[DFT-r2SCAN] V4Mo3Pd in #123: density of electronic states at ε_F = 0.70 per eV per atom
[r2SCAN+rVV10] C20H26N4 in #2: conduction-band effective mass = 3.40 m₀
[r2SCAN+rVV10] KNaCuBr3 in P21/m: electron effective mass along b = 0.36 m₀, electron effective mass at 7° from [101] = 0.54 m₀, electron effective mass at 5° from [10−1] = 0.57 m₀
[r2SCAN+rVV10 shifted to the HSE06 gap] Mg4MnSe5 in #8: photon energy at which the direct absorption coefficient reaches 1 μm⁻¹ = 3.49 eV, theoretical blueshift of the absorption onset from the bandgap = 0.06 eV, photon energy at which the direct absorption coefficient reaches 10 μm⁻¹ = 3.92 eV, direct absorption coefficient at 589 nm = 0.00 per μm, η_max of an ideal 0.5 μm thick solar cell (direct transitions only) = 1.3 %
[DFT-r2SCAN] SnTaV3O12 in #161: hull distance = 0.0 meV per atom, cohesive energy E_c = 6.01 eV per atom, crystal density = 3.72 g/cm³, formation energy per atom including spin-orbit coupling = -2.514 eV per atom
[DFT-r2SCAN] La12Fe3In2 in #139: number of electrons in occupied 5s states per In atom = 1.2, In 5s-band center vs. E_F (occupied states) = -5.37 eV, number of electrons in occupied 5p states per In atom = 2.3, In 5p-band center vs. E_F (occupied states) = -1.29 eV
[DFT-r2SCAN] Cu2Zn3 in #164: resistivity–mean free path product along the worst axis = 7.80 ×10⁻¹⁶ Ω m²
[r2SCAN+rVV10 shifted to the HSE06 gap] Rb2SeBr6 in Fm-3m: long-wavelength index of refraction = 2.33, electronic dielectric constant = 5.45, index of refraction at 589 nm = 2.66, photon energy at which the direct absorption coefficient reaches 1 μm⁻¹ = 2.68 eV, theoretical blueshift of the absorption onset from the bandgap = 0.34 eV, photon energy at which the direct absorption coefficient reaches 10 μm⁻¹ = 2.72 eV